First-principles data

## B20 cobalt monosilicide (space group No. 198), zinc dissolved at low concentration
r2SCAN results
heat of solution of zinc on the silicon sublattice: 0.28 eV
ΔH_sol(Zn on Si site) at saturation: 0.40 eV
volume change per Zn atom substituting for Si: 3.4 Å3